Calculations on Si2O3I2 (P321) with r²SCAN+rVV10 yield a mass per unit volume of 3.14 g/cm³, a formation energy with respect to competing phases of 61 meV atom⁻¹ and a cohesion energy of 5.06 eV/atom.
Calculations on Y2Ir3Al9 (Cmcm) with DFT (r2SCAN) yield a mass per unit volume of 7.16 g/cm³, a formation energy with respect to competing phases of -143 meV atom⁻¹, a cohesion energy of 5.37 eV/atom and a N(E_F) of 0.32 per eV per atom.
With DFT (r2SCAN), we obtain for BaNiSn2 (Cmcm) a mass per unit volume of 6.86 g/cm³, a formation energy with respect to competing phases of 31 meV atom⁻¹, a cohesion energy of 3.82 eV/atom and a N(E_F) of 0.58 per eV per atom.
As measured, HgCrO4 (monoclinic) has a density of 6.06 g/cm³ (298 K). Calculations on mercuric chromate (Imma) (spin-unpolarized) with r²SCAN+rVV10 yield a mass per unit volume of 6.24 g/cm³ and a cohesion energy of 3.96 eV/atom.
Experiment gives GeSe (Pnma) a density of 5.6 g/cm³ and a cohesive energy of 642 kJ/mol (heats of formation). Calculations on rhombohedral germanium selenide with r²SCAN+rVV10 yield a mass per unit volume of 5.49 g/cm³, a formation energy with respect to competing phases of 53 meV atom⁻¹ and a cohesion energy of 3.57 eV/atom.
With DFT (r2SCAN), we obtain for CaLa3Bi3Te (Pm-3m) (spin-unpolarized) a mass per unit volume of 6.99 g/cm³, a cohesion energy of 4.25 eV/atom and a N(E_F) of 0.158 per eV per atom.
Experiment gives Tl2O (rhombohedral, R-3m) a density of 10.36 g/cm³. Calculations on thallium(I) oxide (P42/mnm) with rev-vdW-DF2 yield a mass per unit volume of 7.05 g/cm³ and a formation energy with respect to competing phases of 227 meV atom⁻¹.
With DFT (r2SCAN), we obtain for BaBr2O4 (C2/m) a mass per unit volume of 4.66 g/cm³, a formation energy with respect to competing phases of 276 meV atom⁻¹ and a cohesion energy of 3.13 eV/atom.
Calculations on LaBi2O4Cl (R-3m) with DFT (r2SCAN) yield a mass per unit volume of 7.48 g/cm³, a formation energy with respect to competing phases of 32 meV atom⁻¹ and a cohesion energy of 4.77 eV/atom.
Calculations on SrMg5 (P6/mmm) with DFT (r2SCAN) yield a mass per unit volume of 2.08 g/cm³, a formation energy with respect to competing phases of 19 meV atom⁻¹, a cohesion energy of 1.78 eV/atom and a N(E_F) of 0.53 per eV per atom.
Calculations on ScRh3B2 (P-62m) (spin-unpolarized) with DFT (r2SCAN) yield a mass per unit volume of 8.28 g/cm³, a cohesion energy of 6.17 eV/atom and a N(E_F) of 0.377 per eV per atom.
Calculations on LiSrH2I (P4mm) with DFT (r2SCAN) yield a mass per unit volume of 3.34 g/cm³, a formation energy with respect to competing phases of 77 meV atom⁻¹ and a cohesion energy of 2.79 eV/atom.
Calculations on NiSnS2Br2 (R-3m) with r²SCAN+rVV10 yield a mass per unit volume of 4.77 g/cm³, a formation energy with respect to competing phases of 39 meV atom⁻¹ and a cohesion energy of 3.52 eV/atom.
With r²SCAN+rVV10, we obtain for Ba2RuH6 (Fm-3m) a mass per unit volume of 4.98 g/cm³, a formation energy with respect to competing phases of -185 meV atom⁻¹ and a cohesion energy of 3.47 eV/atom.
Calculations on AgNbCl6 (R3) with r²SCAN+rVV10 yield a mass per unit volume of 3.43 g/cm³, a formation energy with respect to competing phases of 12 meV atom⁻¹ and a cohesion energy of 3.57 eV/atom.
Calculations on Mg2Pd (I4/mcm) with DFT (r2SCAN) yield a mass per unit volume of 4.55 g/cm³ and a N(E_F) of 0.22 per eV per atom.
Calculations on SrZnI4 (I222) with r²SCAN+rVV10 yield a mass per unit volume of 4.71 g/cm³ and a cohesion energy of 2.84 eV/atom.
Calculations on AuGeTe2 (R-3m) with DFT (r2SCAN) yield a mass per unit volume of 8.82 g/cm³, a formation energy with respect to competing phases of 89 meV atom⁻¹, a cohesion energy of 2.96 eV/atom and a N(E_F) of 0.46 per eV per atom.
Calculations on LaRh4Si6 (P-6m2) with DFT (r2SCAN) yield a mass per unit volume of 7.13 g/cm³, a cohesion energy of 5.59 eV/atom and a N(E_F) of 0.25 per eV per atom.
Calculations on CsSn3 (P63/mmc) with DFT (r2SCAN) yield a mass per unit volume of 5.05 g/cm³, a formation energy with respect to competing phases of 77 meV atom⁻¹, a cohesion energy of 2.79 eV/atom and a N(E_F) of 0.28 per eV per atom.
Calculations on ScZr2O5Br (P21/c) with r²SCAN+D4 yield a mass per unit volume of 5.11 g/cm³ and a formation energy with respect to competing phases of 34 meV atom⁻¹.
With DFT (r2SCAN), we obtain for Li3Pt2Ag (P-3m1) a mass per unit volume of 10.01 g/cm³, a cohesion energy of 3.61 eV/atom and a N(E_F) of 0.285 per eV per atom.
Calculations on TaMoSe4 (Cm) with r²SCAN+rVV10 yield a mass per unit volume of 7.72 g/cm³, a formation energy with respect to competing phases of 14 meV atom⁻¹, a cohesion energy of 5.03 eV/atom and a N(E_F) of 0.45 per eV per atom.
With r²SCAN+rVV10, we obtain for Cs2PbCl6 (P-3m1) a mass per unit volume of 4.12 g/cm³, a formation energy with respect to competing phases of 20 meV atom⁻¹ and a cohesion energy of 3.06 eV/atom.